DFT results

| Crystal | Symmetry | Method | Remark | Result |
|---|---|---|---|---|
| MgNi<sub>2</sub>Sn | Fm-3m | DFT-r2SCAN | - | principal plasma energy ratio ħω_p,mid/ħω_p,max 1; flat-surface absorptance averaged over the solar spectrum 42 %; luminous transmittance in daylight (10 nm film) 35 %; plasmonic quality factor −ε<sub>1</sub>/ε<sub>2</sub> at 633 nm 0.00; reflectance at 633 nm 38 %; 633 nm reflectivity contrast between light polarizations 0 points |
| TaNi<sub>4</sub>Al<sub>3</sub> | P4/mmm | DFT-r2SCAN | - | principal plasma energy ratio ħω_p,mid/ħω_p,max 1; flat-surface absorptance averaged over the solar spectrum 48 %; luminous transmittance in daylight (10 nm film) 25 %; plasmonic quality factor −ε<sub>1</sub>/ε<sub>2</sub> at 633 nm 0.00; reflectance at 633 nm 44 %; 633 nm reflectivity contrast between light polarizations 0 points |
| Ti<sub>5</sub>CuBi<sub>3</sub> | P6<sub>3</sub>/mcm | DFT-r2SCAN | - | principal plasma energy ratio ħω_p,mid/ħω_p,max 0.68; flat-surface absorptance averaged over the solar spectrum 47 %; luminous transmittance in daylight (10 nm film) 28 %; plasmonic quality factor −ε<sub>1</sub>/ε<sub>2</sub> at 633 nm 0.00; reflectance at 633 nm 50 %; 633 nm reflectivity contrast between light polarizations 2 points |
| Fe<sub>5</sub>Sn | P-3m1 | r2SCAN+rVV10 | - | principal plasma energy ratio ħω_p,mid/ħω_p,max 1; flat-surface absorptance averaged over the solar spectrum 39 %; luminous transmittance in daylight (10 nm film) 29 %; plasmonic quality factor −ε<sub>1</sub>/ε<sub>2</sub> at 1550 nm 0.67; reflectance at 1550 nm 78 %; 1550 nm reflectivity contrast between light polarizations 1 points |
| Fe13Ge2 | P-1 | DFT-r2SCAN | - | principal plasma energy ratio ħω_p,mid/ħω_p,max 0.95; flat-surface absorptance averaged over the solar spectrum 38 %; luminous transmittance in daylight (10 nm film) 25 %; plasmonic quality factor −ε<sub>1</sub>/ε<sub>2</sub> at 633 nm 0.15; reflectance at 633 nm 56 %; 633 nm reflectivity contrast between light polarizations 2 points |
| BiInO4 | Cmmm | r2SCAN+rVV10 | only rough, in a semimetal | principal plasma energy ratio ħω_p,mid/ħω_p,max 0.91 |
| A15 Mo<sub>3</sub>Sn | Pm-3n | DFT-r2SCAN | - | principal plasma energy ratio ħω_p,mid/ħω_p,max 1; flat-surface absorptance averaged over the solar spectrum 39 %; luminous transmittance in daylight (200 nm film) 0.00 %; plasmonic quality factor −ε<sub>1</sub>/ε<sub>2</sub> at 555 nm 0.00; reflectance at 555 nm 62 %; 555 nm reflectivity contrast between light polarizations 0 points |
| PaC | Fm-3m | r2SCAN+rVV10 | - | principal plasma energy ratio ħω_p,mid/ħω_p,max 1; flat-surface absorptance averaged over the solar spectrum 50 %; luminous transmittance in daylight (200 nm film) 0.00 %; plasmonic quality factor −ε<sub>1</sub>/ε<sub>2</sub> at 555 nm 0.00; reflectance at 555 nm 37 %; 555 nm reflectivity contrast between light polarizations 0 points |
| Zr6RuO | R-3 | DFT-r2SCAN | - | principal plasma energy ratio ħω_p,mid/ħω_p,max 1; flat-surface absorptance averaged over the solar spectrum 40 %; luminous transmittance in daylight (10 nm film) 20 %; plasmonic quality factor −ε<sub>1</sub>/ε<sub>2</sub> at 633 nm 0.06; reflectance at 633 nm 57 %; 633 nm reflectivity contrast between light polarizations 2 points |
| NbCuGe | Pnma | DFT-r2SCAN | - | principal plasma energy ratio ħω_p,mid/ħω_p,max 0.90; flat-surface absorptance averaged over the solar spectrum 46 %; luminous transmittance in daylight (10 nm film) 22 %; plasmonic quality factor −ε<sub>1</sub>/ε<sub>2</sub> at 633 nm 0.00; reflectance at 633 nm 51 %; 633 nm reflectivity contrast between light polarizations 3 points |
| TaPd | P4/nmm | DFT-r2SCAN | - | principal plasma energy ratio ħω_p,mid/ħω_p,max 1; flat-surface absorptance averaged over the solar spectrum 44 %; luminous transmittance in daylight (10 nm film) 18 %; plasmonic quality factor −ε<sub>1</sub>/ε<sub>2</sub> at 633 nm 0.00; reflectance at 633 nm 53 %; 633 nm reflectivity contrast between light polarizations 13 points |
| Hf4CoGa | P4/mcc | DFT-r2SCAN | - | principal plasma energy ratio ħω_p,mid/ħω_p,max 0.76; flat-surface absorptance averaged over the solar spectrum 42 %; luminous transmittance in daylight (200 nm film) 0.00 %; plasmonic quality factor −ε<sub>1</sub>/ε<sub>2</sub> at 555 nm 0.03; reflectance at 555 nm 48 %; 555 nm reflectivity contrast between light polarizations 3 points |